Relaxed structures from a DFT study of these cases:
- an O vacancy with added 2 H near the interface of amorphous HfO2 on amorphous InGa3Zn2O8
- an O vacancy near the interface of amorphous HfO2 on amorphous InGa3Zn2O8

They can include metastable forms and reference structures, such as a clean host or a free molecule. Learned potentials proposed many of the starting structures, and made any amorphous part.

A periodic cell (Ga30H2Hf40In10O159Zn20, charge +4), relaxed in r2SCAN:
261
Lattice="11 0 0 0 11 0 0 0 25.96" pbc="T T T"
O 6.369 8.373 0.005
Ga 0.903 4.884 0.217
O 0.658 1.416 0.421
Ga 1.899 9.356 0.538
O 4.452 10.925 0.643
O 4.602 5.717 0.75
Zn 4.931 1.829 0.944
O 0.594 8.081 0.854
O 3.523 8.44 0.912
In 9.711 2.426 1.005
O 10.353 5.838 0.974
O 7.772 9.936 1.347
O 1.938 5.611 1.64
O 7.284 5.835 1.733
Zn 7.374 0.814 1.791
Zn 7.198 7.944 1.772
In 9.875 9.8 1.824
O 1.132 10.39 1.892
Ga 1.504 1.334 2.116
O 3.291 1.973 2.053
Zn 5.833 4.53 2.055
Ga 4.646 9.76 2.102
O 6.312 2.592 2.181
Zn 2.807 3.856 2.255
Ga 0.605 6.819 2.304
O 9.143 7.757 2.322
O 9.441 0.856 2.431
In 3.594 6.794 2.444
O 0.93 3.178 2.503
O 8.995 3.678 2.508
Ga 9.023 5.552 2.534
O 5.411 8.09 2.818
O 5.89 0.043 3.035
O 1.82 7.857 3.244
O 4.249 4.744 3.291
O 3.453 10.184 3.442
Zn 4.19 1.052 3.621
Zn 7.679 2.875 3.642
O 10.723 5.8 3.583
Ga 1.599 9.707 3.655
O 1.257 0.77 3.988
Ga 0.469 4.157 4.012
O 10.433 9.611 3.96
O 8.296 5.992 4.296
In 10.177 0.793 4.438
In 9.193 7.901 4.472
Ga 6.846 10.633 4.53
O 3.848 6.893 4.681
Ga 5.689 7.811 4.672
O 7.267 8.881 4.733
O 8.119 0.977 4.914
O 10.4 2.979 4.973
Ga 3.746 4.992 5.076
O 3.768 2.052 5.157
O 6.87 3.482 5.246
O 1.913 4.673 5.157
O 1.844 9.454 5.535
Ga 7.43 5.162 5.655
O 6.123 6.429 5.788
Ga 2.985 8.082 5.785
In 2.064 1.113 5.902
O 5.963 0.285 6.035
Zn 5.228 2.763 6.145
O 4.751 8.701 6.323
O 10.904 0.165 6.42
O 9.9 7.785 6.436
Zn 0.213 9.175 6.564
Ga 7.548 1.243 6.72
O 4.367 4.45 6.749
Ga 10.544 3.304 6.76
Zn 1.734 5.265 7.051
O 1.12 2.445 7.21
O 2.311 7.171 7.221
Ga 4.857 10.361 7.151
O 3.2 0.103 7.383
O 10.841 4.999 7.36
O 8.159 5.261 7.394
Zn 5.837 7.269 7.436
O 9.132 2.304 7.488
Ga 9.642 6.39 7.577
O 6.409 2.312 7.723
O 8.322 10.766 7.688
Ga 10.01 0.601 7.937
O 0.751 9.383 8.493
Ga 4.402 4.457 8.675
O 7.203 7.841 8.658
Zn 1.974 2.649 8.84
In 7.8 3.604 8.773
O 2.528 4.844 8.832
Ga 2.269 10.386 8.8
O 5.734 10.444 8.815
O 4.678 6.521 8.865
Ga 3.046 7.327 8.904
Ga 7.437 9.636 8.857
O 3.979 2.67 9.248
Zn 5.518 1.431 9.309
O 10.047 7.065 9.319
O 3.487 9.108 9.395
O 6.097 4.543 9.646
O 10.287 0.758 9.674
Ga 0.43 8.205 9.859
O 2.012 0.718 9.962
O 7.477 1.881 10.222
O 1.803 6.97 10.193
O 9.061 4.231 10.335
In 6.3 6.588 10.257
O 1.161 3.207 10.544
O 8.37 9.923 10.502
Ga 1.788 5.036 10.604
Ga 9.598 5.936 10.728
Ga 4.602 9.839 10.74
Ga 8.82 0.721 10.795
O 4.748 0.696 11.075
In 3.058 2.108 11.246
O 6.058 8.663 11.161
Zn 0.566 0.268 11.25
O 0.505 9.221 11.416
O 3.301 4.288 11.549
O 8.156 6.828 11.465
O 0.156 5.446 11.585
Zn 6.716 2.667 11.72
Ga 7.861 8.676 11.738
In 10.384 3.251 11.77
H 5.866 0.613 12.04
O 9.926 1.24 12.177
O 5.692 6.284 12.304
O 3.816 9.287 12.341
O 6.704 0.76 12.63
O 1.956 0.991 12.721
Ga 4.51 4.933 12.688
Ga 1.015 8.182 12.846
O 5.925 3.693 12.997
Zn 5.254 8.135 13.02
Zn 7.45 5.43 13.143
O 2.085 6.62 13.065
O 0.785 3.498 13.4
O 9.227 4.507 13.353
O 10.451 7.362 13.401
O 7.81 8.711 13.547
Zn 2.994 10.422 13.541
Hf 0.323 5.458 13.758
H 7.973 9.568 14.021
Hf 1.053 1.75 14.447
O 1.826 8.778 14.413
O 4.178 5.14 14.503
Hf 6.531 0.88 14.615
Hf 3.075 6.958 14.87
Zn 9.224 7.548 14.853
O 4.917 7.85 14.884
O 7.177 5.152 15.116
O 4.849 1.915 15.19
O 10.139 2.349 15.15
Hf 5.603 3.824 15.24
O 8.073 10.749 15.188
O 0.087 10.993 15.191
O 2.625 0.086 15.273
O 7.446 2.541 15.273
O 1.598 5.644 15.37
O 5.41 10.399 15.374
Hf 8.944 4.027 15.535
O 10.089 5.752 15.492
O 2.089 2.667 15.778
Hf 9.454 0.748 16.136
O 7.929 7.837 16.217
Hf 1.202 9.628 16.251
Hf 6.098 8.747 16.429
O 10.758 8.056 16.633
Hf 4.11 0.441 16.656
O 2.529 7.816 16.686
Hf 0.551 6.151 17.038
O 10.966 3.996 17.098
O 5.436 4.084 17.171
O 8.348 4.4 17.454
O 10.2 10.369 17.541
Hf 1.781 3.175 17.606
O 5.38 7.196 17.555
O 5.839 1.155 17.675
O 2.32 10.462 17.713
O 4.764 9.713 17.776
O 9.269 1.809 17.881
Hf 6.766 5.678 17.942
Hf 9.029 8.531 17.881
O 7.379 9.72 17.93
O 2.165 5.117 18.03
O 3.422 1.957 18.074
Hf 3.563 8.097 18.489
O 0.847 1.721 18.668
Hf 9.861 3.67 18.804
O 8.118 6.924 18.779
Hf 5.268 2.846 18.861
O 10.633 5.818 18.855
O 1.572 7.671 19.075
Hf 6.472 0.037 19.332
Hf 10.114 0.51 19.265
Hf 2.633 0.514 19.529
O 6.014 4.837 19.519
O 10.066 8.449 19.62
O 6.931 2.137 19.818
O 3.774 6.534 19.752
Hf 1.709 5.75 19.975
O 4.632 0.954 20.072
O 0.73 3.925 20.126
O 8.686 4.583 20.119
O 3.252 9.51 20.078
O 0.766 10.761 20.221
O 8.403 10.839 20.155
O 9.78 2.189 20.477
O 4.178 3.454 20.471
Hf 9.412 6.499 20.467
Hf 0.865 8.789 20.666
O 6.158 9.778 20.971
O 2.313 1.705 21.197
Hf 4.712 5.341 21.244
O 0.359 6.78 21.323
Hf 7.646 3.286 21.353
O 8.061 7.703 21.367
Hf 0.506 2.441 21.541
O 2.61 5.565 21.771
Hf 4.373 9.056 21.887
Hf 8.123 9.646 21.868
O 6.621 4.901 22.03
O 10.28 9.472 22.004
Hf 4.22 2.049 22.061
O 5.304 7.195 22.058
O 2.311 8.415 22.15
O 9.11 5.619 22.395
O 6.243 2.161 22.502
O 4.181 10.979 22.522
O 4.249 4.008 22.935
O 8.725 2.845 22.997
Hf 7.254 6.669 22.964
O 0.507 3.581 23.126
Hf 1.67 6.752 23.142
O 0.42 1.007 23.241
O 7.276 8.701 23.541
O 8.704 10.799 23.52
Hf 10.698 10.199 23.797
Hf 9.648 4.454 23.948
O 0.385 8.236 24.012
O 4.318 8.939 24.021
O 3.215 1.759 24.057
Hf 7.156 2.177 24.408
O 3.161 6.36 24.427
O 0.348 5.821 24.541
O 5.859 5.955 24.494
O 6.107 0.317 24.626
Hf 3.969 10.883 24.567
Hf 1.303 2.216 24.672
O 8.594 6.453 24.693
Hf 4.198 4.484 24.835
O 1.958 10.348 24.965
O 8.104 3.864 25.183
Hf 7.533 9.987 25.19
O 5.494 3.003 25.403
Hf 10.238 7.385 25.437
Hf 4.708 7.475 25.357
O 10.732 3.522 25.524
O 9.646 9.425 25.521
O 2.386 3.837 25.565
Zn 7.257 5.464 25.833
O 8.219 1.208 25.89

A periodic cell (Ga30H2Hf40In10O159Zn20, charge +4), relaxed in r2SCAN:
261
Lattice="11 0 0 0 11 0 0 0 25.96" pbc="T T T"
Ga 0.893 4.884 0.216
O 0.647 1.428 0.42
Ga 1.888 9.359 0.529
O 4.437 10.934 0.638
O 4.589 5.719 0.748
O 0.587 8.079 0.847
O 3.512 8.446 0.905
Zn 4.913 1.836 0.951
In 9.686 2.436 0.992
O 10.343 5.837 0.971
O 7.746 9.943 1.339
O 1.928 5.62 1.635
O 7.27 5.835 1.729
Zn 7.35 0.82 1.783
Zn 7.186 7.945 1.76
In 9.854 9.805 1.803
O 1.121 10.399 1.873
Ga 1.488 1.347 2.115
O 3.28 1.98 2.069
Zn 5.812 4.542 2.056
Ga 4.633 9.774 2.1
O 6.305 2.606 2.161
Zn 2.796 3.866 2.259
Ga 0.59 6.821 2.298
O 9.126 7.755 2.306
O 9.412 0.862 2.416
In 3.577 6.812 2.44
O 0.923 3.194 2.508
O 8.989 3.682 2.51
Ga 9.006 5.556 2.538
O 5.404 8.102 2.805
O 5.861 0.064 3.042
O 1.798 7.861 3.247
O 4.227 4.769 3.295
O 3.428 10.173 3.436
Zn 7.656 2.89 3.633
O 10.709 5.808 3.582
Ga 1.56 9.711 3.637
Zn 4.133 1.04 3.651
O 10.428 9.611 3.917
O 1.231 0.779 3.976
Ga 0.46 4.169 4.019
O 8.282 6 4.3
In 10.151 0.799 4.412
In 9.191 7.909 4.459
Ga 6.834 10.659 4.53
O 3.84 6.94 4.68
Ga 5.699 7.829 4.655
O 7.269 8.906 4.714
O 8.105 1.004 4.922
O 10.401 2.988 4.985
Ga 3.729 5.045 5.076
O 3.698 1.997 5.215
O 6.809 3.512 5.205
O 1.896 4.704 5.177
O 1.838 9.51 5.529
Ga 7.406 5.167 5.662
O 6.121 6.46 5.786
Ga 3.01 8.158 5.778
In 1.999 1.019 5.935
O 5.95 0.31 6.035
Zn 5.189 2.771 6.119
O 4.764 8.749 6.32
O 10.846 0.099 6.363
O 9.921 7.773 6.409
Zn 0.232 9.148 6.606
Ga 7.529 1.245 6.738
O 4.37 4.479 6.716
Ga 10.515 3.342 6.766
Zn 1.704 5.421 7.025
O 2.334 7.28 7.239
Ga 4.862 10.396 7.17
O 0.928 2.251 7.318
O 10.845 5.027 7.34
O 3.192 0.096 7.44
O 8.152 5.238 7.393
Zn 5.879 7.334 7.423
O 9.114 2.334 7.518
Ga 9.605 6.396 7.556
O 6.391 2.349 7.695
O 8.322 10.798 7.707
Ga 10.026 0.695 7.864
O 0.809 9.374 8.514
Ga 4.389 4.527 8.627
O 7.257 7.901 8.617
Zn 1.989 2.804 8.738
O 2.491 4.859 8.765
O 4.672 6.598 8.829
O 5.732 10.497 8.835
In 7.739 3.576 8.864
Ga 3.09 7.468 8.924
Ga 7.434 9.693 8.916
Ga 2.282 10.432 8.894
Zn 5.457 1.476 9.236
O 3.94 2.724 9.184
O 10.087 7.075 9.273
O 6.055 4.622 9.583
O 3.494 9.196 9.57
O 10.217 0.465 9.651
H 9.848 10.574 9.786
Ga 0.457 8.192 9.865
O 1.91 0.759 10.008
In 6.306 6.639 10.226
O 1.843 6.991 10.173
O 7.355 1.889 10.282
O 9.121 4.223 10.275
O 1.12 3.26 10.481
Ga 1.761 5.088 10.558
O 8.399 9.954 10.591
Ga 9.606 5.937 10.659
Ga 4.698 9.922 10.876
O 4.689 0.84 11.079
O 6.113 8.67 11.069
In 2.953 2.176 11.198
Ga 8.427 0.749 11.292
Zn 0.554 0.277 11.351
O 8.175 6.817 11.366
O 0.46 9.226 11.421
O 3.267 4.352 11.482
O 0.146 5.494 11.568
Zn 6.074 2.113 11.794
In 10.38 3.274 11.758
Ga 7.883 8.626 11.79
O 9.98 1.255 12.128
O 5.77 6.244 12.307
O 4.098 9.383 12.539
Ga 4.511 4.947 12.605
O 7.126 0.663 12.688
O 1.983 1.008 12.742
Ga 0.895 8.229 12.899
O 5.789 3.577 12.958
Zn 7.395 5.147 13.011
O 2.001 6.698 13.049
Zn 5.545 8.164 13.175
O 9.219 4.439 13.328
O 0.837 3.526 13.361
O 10.358 7.368 13.42
O 7.613 8.593 13.575
Zn 3.038 10.464 13.582
Hf 0.308 5.469 13.739
O 4.075 5.18 14.416
O 1.793 8.862 14.404
Hf 1.171 1.807 14.487
H 8.095 9.723 14.451
Hf 6.639 0.78 14.587
Zn 8.983 7.449 14.733
Hf 3.03 7.038 14.828
O 7.107 4.824 15.016
O 4.911 7.787 14.966
O 4.991 1.867 15.122
O 0.137 0.052 15.177
O 10.311 2.408 15.189
Hf 5.36 3.847 15.2
O 8.2 10.476 15.151
O 2.663 0.178 15.303
O 1.58 5.696 15.343
O 7.83 2.097 15.447
O 5.493 10.349 15.405
Hf 8.951 3.961 15.526
O 10.056 5.703 15.471
O 2.237 2.813 15.758
Hf 9.467 0.814 16.081
O 7.879 7.659 16.277
Hf 1.153 9.647 16.281
Hf 6.098 8.674 16.473
Hf 4.174 0.389 16.67
O 2.52 7.844 16.67
O 10.765 8.04 16.655
Hf 0.536 6.135 17.021
O 0.008 3.996 17.119
O 5.405 4.063 17.148
O 8.353 4.385 17.429
O 10.211 10.364 17.494
Hf 1.829 3.191 17.61
O 5.366 7.157 17.621
O 5.861 1.137 17.68
O 2.343 10.421 17.718
O 4.785 9.688 17.799
O 9.341 1.81 17.862
Hf 9.05 8.496 17.863
O 7.405 9.695 17.909
O 3.448 1.926 18.047
O 2.175 5.138 18.023
Hf 6.782 5.66 17.96
Hf 3.543 8.086 18.492
O 0.898 1.696 18.64
Hf 9.888 3.663 18.807
O 8.115 6.908 18.807
Hf 5.277 2.825 18.858
O 10.633 5.817 18.858
O 1.565 7.672 19.082
Hf 10.134 0.491 19.232
Hf 6.491 0.018 19.329
Hf 2.64 0.506 19.513
O 6.023 4.802 19.52
O 10.059 8.452 19.61
O 6.943 2.122 19.813
O 3.755 6.521 19.764
Hf 1.701 5.75 19.974
O 4.642 0.949 20.066
O 0.744 3.909 20.108
O 8.694 4.569 20.111
O 3.261 9.498 20.083
O 8.42 10.831 20.138
O 0.775 10.751 20.207
O 9.807 2.168 20.453
O 4.168 3.446 20.456
Hf 9.408 6.492 20.471
Hf 0.864 8.786 20.671
O 6.167 9.775 20.968
O 2.314 1.69 21.19
Hf 4.696 5.331 21.245
Hf 7.633 3.291 21.345
O 0.352 6.778 21.324
O 8.067 7.703 21.373
Hf 0.51 2.425 21.537
O 2.595 5.553 21.776
Hf 4.373 9.053 21.884
Hf 8.131 9.647 21.862
O 6.61 4.902 22.026
O 10.286 9.473 22.001
Hf 4.215 2.041 22.053
O 5.298 7.19 22.052
O 2.308 8.412 22.152
O 9.098 5.611 22.39
O 6.235 2.16 22.494
O 4.181 10.976 22.517
O 4.24 4.003 22.928
O 8.714 2.843 22.984
Hf 7.244 6.671 22.961
O 0.496 3.577 23.118
Hf 1.662 6.748 23.143
O 0.416 1.005 23.235
O 7.266 8.704 23.532
O 8.704 10.795 23.515
Hf 10.698 10.197 23.798
Hf 9.64 4.448 23.939
O 3.204 1.756 24.049
O 0.374 8.232 24.011
O 4.307 8.938 24.02
Hf 7.141 2.177 24.401
O 3.154 6.358 24.424
O 0.338 5.818 24.537
O 5.849 5.95 24.491
O 6.095 0.317 24.617
Hf 3.959 10.883 24.561
Hf 1.294 2.218 24.669
O 8.583 6.45 24.687
Hf 4.189 4.483 24.83
O 1.941 10.35 24.953
O 8.098 3.859 25.18
Hf 7.523 9.989 25.18
O 5.481 3 25.395
Hf 10.226 7.38 25.436
Hf 4.699 7.473 25.355
O 10.723 3.524 25.519
O 9.636 9.425 25.52
O 2.377 3.837 25.562
Zn 7.25 5.459 25.83
O 8.206 1.206 25.877
O 6.365 8.368 25.951

A periodic cell (Ga30H2Hf40In10O159Zn20, charge +4), relaxed in r2SCAN:
261
Lattice="11 0 0 0 11 0 0 0 25.96" pbc="T T T"
O 6.35 8.363 0.003
Ga 0.896 4.879 0.219
O 0.641 1.417 0.401
Ga 1.885 9.357 0.519
O 4.425 10.927 0.642
O 4.584 5.707 0.762
O 0.532 8.126 0.875
O 3.501 8.436 0.9
Zn 4.928 1.822 0.955
In 9.661 2.446 0.961
O 10.349 5.844 0.968
O 7.762 9.912 1.352
O 1.927 5.644 1.626
O 7.268 5.829 1.741
Zn 7.366 0.795 1.784
Zn 7.179 7.934 1.759
In 9.872 9.776 1.78
O 1.16 10.409 1.871
Zn 5.798 4.543 2.031
Ga 1.494 1.353 2.084
O 3.291 1.977 2.065
Ga 4.626 9.772 2.098
O 6.296 2.622 2.187
Zn 2.821 3.874 2.184
Ga 0.585 6.835 2.294
O 9.104 7.718 2.346
O 9.444 0.85 2.361
In 3.575 6.817 2.437
O 0.944 3.212 2.462
O 9 3.688 2.509
Ga 9.006 5.567 2.549
O 5.398 8.099 2.808
O 5.857 0.064 3.016
O 1.8 7.867 3.245
O 4.215 4.771 3.299
O 3.447 10.153 3.472
Zn 7.658 2.893 3.619
O 10.717 5.818 3.579
Ga 1.566 9.717 3.63
Zn 4.112 1.036 3.654
O 10.424 9.607 3.895
O 1.24 0.792 3.952
Ga 0.476 4.177 3.964
In 10.157 0.792 4.351
O 8.313 5.955 4.359
In 9.171 7.913 4.47
Ga 6.829 10.673 4.511
O 3.829 6.95 4.693
Ga 5.684 7.844 4.655
O 7.253 8.922 4.732
O 8.1 1.046 4.789
O 10.433 2.993 4.939
Ga 3.685 5.057 5.057
O 3.637 2.021 5.203
O 1.867 4.705 5.195
O 6.924 3.414 5.335
O 1.804 9.51 5.53
Ga 7.406 5.156 5.714
O 6.12 6.458 5.771
Ga 3.007 8.192 5.772
In 1.947 1.042 5.933
O 5.921 0.415 5.961
Zn 5.118 2.766 6.122
O 10.857 0.145 6.317
O 4.768 8.782 6.305
O 9.858 7.856 6.44
Ga 7.507 1.524 6.55
Zn 0.198 9.205 6.621
Ga 10.504 3.464 6.684
O 4.364 4.497 6.689
Zn 1.691 5.471 7.027
Ga 4.867 10.461 7.107
O 10.815 5.127 7.283
O 2.359 7.31 7.25
O 3.164 0.097 7.412
O 0.794 2.264 7.352
O 9.063 2.515 7.418
Zn 5.856 7.314 7.409
O 8.343 0.036 7.491
O 8.07 5.354 7.485
Ga 9.57 6.463 7.571
O 6.333 2.392 7.712
Ga 10.055 0.92 7.764
O 7.241 8.242 8.441
Ga 4.293 4.418 8.58
O 0.753 9.415 8.556
Zn 1.849 2.747 8.811
O 2.444 4.855 8.757
O 4.717 6.58 8.818
Ga 7.545 10.075 8.779
O 5.739 10.57 8.77
In 7.719 3.555 8.892
Ga 3.125 7.464 8.923
Ga 2.277 10.443 8.888
O 3.818 2.654 9.125
Zn 5.406 1.504 9.223
O 10.07 7.097 9.296
H 6.739 8.236 9.304
O 10.145 0.539 9.543
O 3.496 9.205 9.536
H 10.379 10.598 9.5
O 5.925 4.435 9.597
Ga 0.475 8.175 9.889
O 1.872 0.758 10.015
O 9.191 4.154 10.208
O 1.881 6.995 10.173
O 7.402 1.831 10.272
In 6.012 6.292 10.47
O 8.338 9.921 10.535
O 1.121 3.263 10.55
Ga 1.767 5.091 10.59
Ga 9.589 5.878 10.62
O 6.06 8.49 10.754
Ga 4.737 9.894 10.809
O 4.697 0.806 11.019
In 2.981 2.168 11.226
O 8.035 6.672 11.185
Ga 8.492 0.677 11.276
Zn 0.613 0.257 11.435
O 3.304 4.365 11.447
O 0.548 9.221 11.433
O 0.142 5.54 11.55
Ga 7.754 8.523 11.622
Zn 6.132 2.034 11.8
In 10.355 3.278 11.799
O 10.032 1.228 12.107
O 5.594 6.204 12.469
O 4.266 9.42 12.526
O 7.174 0.559 12.663
O 2.033 0.985 12.771
Ga 4.421 4.801 12.784
Ga 0.996 8.203 12.905
O 5.54 3.335 13.005
O 2.059 6.636 13.07
Zn 7.563 5.864 13.239
O 9.268 4.59 13.306
Zn 5.505 8.144 13.306
O 0.814 3.521 13.375
O 10.412 7.429 13.427
O 7.524 8.113 13.376
Zn 3.143 10.432 13.62
Hf 0.283 5.482 13.75
O 1.903 8.821 14.395
Hf 1.098 1.782 14.477
Hf 6.673 0.717 14.581
O 4.13 5.058 14.586
Zn 9.121 7.681 14.793
Hf 3.08 6.905 14.888
O 7.146 5.048 14.978
O 10.164 2.372 15.12
O 4.903 7.746 15.066
O 0.128 0.021 15.207
O 4.94 1.76 15.213
O 7.493 2.444 15.241
Hf 5.607 3.686 15.193
O 2.647 0.105 15.326
O 1.567 5.63 15.355
O 5.451 10.293 15.369
O 8.114 10.659 15.38
Hf 8.914 4.026 15.462
O 10.07 5.747 15.483
O 2.131 2.716 15.786
Hf 9.491 0.771 16.159
O 7.93 7.773 16.251
Hf 1.224 9.625 16.259
Hf 6.129 8.72 16.511
O 10.773 8.061 16.63
Hf 4.189 0.407 16.655
O 2.508 7.774 16.691
Hf 0.538 6.141 17.018
O 0.002 3.981 17.114
O 5.49 4.023 17.145
O 8.361 4.394 17.398
Hf 1.81 3.176 17.631
O 5.395 7.176 17.649
O 10.22 10.371 17.561
O 5.88 1.123 17.711
O 2.335 10.378 17.749
O 4.792 9.702 17.823
O 9.285 1.807 17.904
Hf 9.06 8.511 17.885
O 2.178 5.125 18.027
Hf 6.768 5.652 17.954
O 7.401 9.667 18.01
O 3.444 1.917 18.059
Hf 3.554 8.093 18.493
O 0.88 1.686 18.668
Hf 9.857 3.667 18.777
O 8.136 6.899 18.78
Hf 5.282 2.822 18.853
O 10.64 5.819 18.854
O 1.569 7.674 19.095
Hf 10.125 0.499 19.283
Hf 6.487 0.018 19.363
Hf 2.642 0.49 19.52
O 6.002 4.817 19.52
O 10.063 8.444 19.638
O 6.938 2.132 19.835
O 3.759 6.532 19.771
Hf 1.706 5.75 19.965
O 4.639 0.94 20.087
O 0.748 3.909 20.097
O 8.67 4.576 20.088
O 3.261 9.494 20.102
O 0.772 10.753 20.244
O 8.415 10.848 20.195
O 9.792 2.196 20.48
O 4.17 3.439 20.457
Hf 9.409 6.485 20.46
Hf 0.868 8.781 20.679
O 6.165 9.763 21.003
O 2.32 1.688 21.195
Hf 4.698 5.322 21.235
O 0.352 6.768 21.332
Hf 7.657 3.284 21.352
O 8.064 7.685 21.378
Hf 0.522 2.444 21.522
O 2.598 5.539 21.77
Hf 4.373 9.04 21.89
Hf 8.129 9.631 21.879
Hf 4.222 2.031 22.044
O 6.609 4.886 22.028
O 10.283 9.457 22.021
O 5.299 7.175 22.072
O 2.31 8.397 22.162
O 9.096 5.577 22.38
O 6.241 2.151 22.502
O 4.17 10.965 22.523
O 4.241 3.991 22.928
O 8.711 2.83 23.012
Hf 7.241 6.65 22.955
O 0.503 3.579 23.117
Hf 1.665 6.733 23.133
O 0.412 1.005 23.237
O 8.696 10.792 23.527
O 7.275 8.681 23.552
Hf 10.699 10.197 23.802
Hf 9.643 4.436 23.941
O 0.393 8.228 24.025
O 4.306 8.928 24.027
O 3.211 1.757 24.058
Hf 7.139 2.162 24.401
O 3.158 6.336 24.425
O 0.345 5.811 24.537
O 5.856 5.93 24.509
O 6.088 0.304 24.621
Hf 3.956 10.878 24.558
Hf 1.298 2.213 24.659
O 8.59 6.423 24.683
Hf 4.192 4.466 24.822
O 1.937 10.344 24.945
O 8.123 3.828 25.22
Hf 7.517 9.974 25.184
Hf 4.696 7.459 25.348
O 5.492 2.994 25.407
Hf 10.227 7.367 25.418
O 10.737 3.523 25.516
O 9.623 9.408 25.509
O 2.389 3.826 25.595
Zn 7.264 5.436 25.838
O 8.185 1.181 25.889
